First-principles data

1. AlN(0001), with NH2 on three in four of the top Al atoms and NH3 on the rest: HSE06//r2SCAN+rVV10 (remark: the slab has an unscreened polarization field; this level lies at the slab's back; a thin slab's edges, which may be those of its other face) E_CBM (vs. vacuum) -2.40 eV
2. α-quartz SiO2(0001) with 9.7 F per nm²: HSE06//r2SCAN+rVV10 (remark: a thin slab's edges, which may be those of its other face) E_CBM (vs. vacuum) -2.56 eV